{"formula": "gaseous Si(allyl)Cl3", "case": "name: (allyl)trichlorosilane", "xc": "ωB97X-D3(BJ)", "largest Cl-Si-allyl angle [degrees]": 136}